Computed values

Task: estimate the DFT (PBE) result for BaSc2ZrS4 [C2/m] (+1.5% biaxial strain parallel to (001), zero out-of-plane strain).
Answer: average nearest-neighbour interatomic distance 2.626 Å, shortest Zr nearest-neighbour distance 2.694 Å and longest Zr bond length in the first coordination shell 2.723 Å

Q: What does DFT (PBE) give for pseudobrookite MgTi2O5 (+1.5% biaxial strain parallel to (001), zero out-of-plane strain)?
A: The average nearest-neighbour interatomic distance is 1.919 Å, the shortest O nearest-neighbour distance is 1.827 Å and the longest O bond length in the first coordination shell is 2.098 Å.

Task: estimate the DFT (PBE) result for YSnGe [Cmcm] (with the lattice vectors of YAlGe).
Answer: average nearest-neighbour interatomic distance 2.856 Å and average Sn-site bond length (10 nearest neighbors) 2.964 Å

Task: estimate the DFT (PBEsol) result for SiGe2C [P-4m2] (ε = +1.5% along [100], all other strain components zero).
Answer: average nearest-neighbour interatomic distance 2.155 Å, shortest Ge nearest-neighbour distance 2.090 Å and longest Ge bond length in the first coordination shell 2.340 Å

Task: estimate the DFT (LDA) result for ScN [P6_3/mmc] (shear strain of +3.38% between the [0001] and [1-100] directions).
Answer: average nearest-neighbour interatomic distance 2.117 Å, shortest N nearest-neighbour distance 2.117 Å and longest N bond length in the first coordination shell 2.212 Å

Task: estimate the DFT (r2SCAN) result for Ag2CuSn [P2_1/m] (-2.25% biaxial strain parallel to (010), zero out-of-plane strain).
Answer: average nearest-neighbour interatomic distance 2.718 Å, shortest Sn nearest-neighbour distance 2.662 Å and longest Sn bond length in the first coordination shell 3.224 Å

Q: What does DFT (PBEsol) give for RbSn2AsBr2 [P-6m2] (+0.75% shear strain between [1-100] and [11-20])?
A: The average nearest-neighbour interatomic distance is 3.107 Å, the shortest As nearest-neighbour distance is 2.940 Å and the longest As bond length in the first coordination shell is 2.949 Å.

Task: estimate the DFT (PBEsol) result for high tridymite (SiO2) (+2% biaxial strain parallel to (0001), zero out-of-plane strain).
Answer: average nearest-neighbour interatomic distance 1.629 Å, shortest Si nearest-neighbour distance 1.623 Å and longest Si bond length in the first coordination shell 1.634 Å

Q: What does DFT (PBEsol) give for SmS [Fm-3m] (ε = +2% along [110], all other strain components zero)?
A: The average nearest-neighbour interatomic distance is 2.844 Å, the shortest Sm nearest-neighbour distance is 2.844 Å and the longest Sm bond length in the first coordination shell is 2.873 Å.

Q: What does DFT (PBEsol) give for Nb3Al3C5 [P6_3/mmc] (with the lattice vectors of Hf3Al3C5)?
A: The average nearest-neighbour interatomic distance is 2.119 Å and the average Nb-site bond length (6 nearest neighbors) is 2.329 Å.

Task: estimate the DFT (PBEsol) result for an isolated sheet of GeBi2Te4 (uniaxial Δa/a0 = +1%, with a the shortest lattice vector).
Answer: average nearest-neighbour interatomic distance 2.999 Å, thickness d from the bottommost to the topmost atom 10.89 Å, shortest Te nearest-neighbour distance 2.964 Å, longest Te bond length in the first coordination shell 3.237 Å and lateral strain ε_lat (in-plane) -0.230 %

Q: What does rVV10 give for GaB3N2Sb2 [Pmm2] (with the lattice vectors of GaB3N2As2)?
A: The average nearest-neighbour interatomic distance is 1.628 Å and the average Sb-site bond length (first coordination sphere) is 2.054 Å.

Task: estimate the DFT (r2SCAN) result for an isolated sheet of Cr2I2ClBr3 (biaxial strain ε∥ = +1%).
Answer: average nearest-neighbour interatomic distance 2.520 Å, thickness d from the bottommost to the topmost atom 3.102 Å, shortest Cl nearest-neighbour distance 2.382 Å and longest Cl bond length in the first coordination shell 2.382 Å

Task: estimate the DFT (PBEsol) result for HfZrTi2O8 [Pm] (ε = +3% along [010], all other strain components zero).
Answer: average nearest-neighbour interatomic distance 1.968 Å, shortest O nearest-neighbour distance 1.881 Å and longest O bond length in the first coordination shell 2.320 Å

Task: estimate the DFT (PBEsol) result for BaTaO3 [Pm-3m] (on the lattice of BaPaO3).
Answer: average nearest-neighbour interatomic distance 2.404 Å and average Ta-site bond length (6 nearest neighbors) 2.220 Å

Q: What does rev-vdW-DF2 give for NaAgB2C2 [P-3m1] (with the lattice vectors of CuAgB2C2)?
A: The average nearest-neighbour interatomic distance is 1.955 Å and the average Na-site bond length (18 nearest neighbors) is 2.703 Å.